First-principles data

## scission of surface-bound CH2NC into surface-bound CH2 and CN on the Co/Si termination of CoSi(100)
optB88-vdW//rev-vdW-DF2 results
remark: the same calculation in rev-vdW-DF2 missed its lab check
forward activation barrier from the adsorbed reactant: 1.02 eV

## Rh–ring bond cleavage in Rh(cyclo[CCHCHCHCH])(CO)2* on Rh(111) to give adsorbed Rh(CO)2 and adsorbed cyclo[CCHCHCHCH]
RPBE//rev-vdW-DF2 results
remark: a ligand is bound by another atom than usual; the saddle has no imaginary mode on a rigid slab
forward activation barrier from the adsorbed reactant: 0.72 eV

## H2(ads) → 2 H(ads) on Ru(10-11)
rev-vdW-DF2 results
remark: this method missed its lab check; it probably has a faster way to split
forward activation barrier from the adsorbed reactant: 0.03 eV
ETS − E(gas-phase reactant): -0.50 eV

## scission of surface-bound CH2NC into surface-bound CH2 and CN on Mo(110)
optB88-vdW//rev-vdW-DF2 results
remark: the same calculation in rev-vdW-DF2 missed its lab check
forward activation barrier from the adsorbed reactant: 0.66 eV

## the reaction Ir(acac)3* → Ir(CH3C(O)CC(CH3)O)(acac)2* + H* on Ir(111) precovered with 23.6 B per nm², 1.61 nm² cell, acac: acetylacetonate
optB88-vdW//rev-vdW-DF2 results
remark: the same calculation in rev-vdW-DF2 missed its lab check on clean surfaces' barriers; the search may have missed a lower arrangement of the layer
forward activation barrier from the adsorbed reactant: 1.63 eV
ETS − E(gas-phase reactant): -0.22 eV

## the reaction CH2N* → HCN* + H* on Ni/Si-terminated NiSi(111)
r²SCAN+rVV10//rev-vdW-DF2 results
remark: the same calculation in rev-vdW-DF2 missed its lab check
forward activation barrier from the adsorbed reactant: 1.50 eV

## elementary step *Al(CH3CH(CH2)CH3)2Cl → *Al(CH3CH(CH2)CH3)Cl + *CH3CH(CH2)CH3 over the Al-terminated Al3Ta (110) facet
RPBE//rev-vdW-DF2 results
remark: a pose with a barely broken bond is lower
forward activation barrier from the adsorbed reactant: 0.03 eV

## TiI4* → TiI3* + I* on the Si/Ti-terminated C54-TiSi2(131) surface (lattice parameters a < b < c)
optB88-vdW//rev-vdW-DF2 results
remark: the same calculation in rev-vdW-DF2 missed its lab check; the saddle has no imaginary mode on a rigid slab; it probably has a faster way to split
forward activation barrier from the adsorbed reactant: 0.01 eV
ETS − E(gas-phase reactant): -3.94 eV

## cleavage of hydrogen from surface-bound CH2CHCHCH2, with CH2CHCHCH and H both staying adsorbed, on tetragonal MoSi2(112) terminated by silicon
RPBE//rev-vdW-DF2 results
forward activation barrier from the adsorbed reactant: 1.78 eV
ETS − E(gas-phase reactant): 0.34 eV

## reaction SiCl* → Cl* + Si* on Si/Ti-terminated Ti5Si3(0001)
optB88-vdW//rev-vdW-DF2 results
remark: the same calculation in rev-vdW-DF2 missed its lab check; the program warned about an electronic state; the barrier may be too low, as DFT didn't follow the whole path
forward activation barrier from the adsorbed reactant: 0.03 eV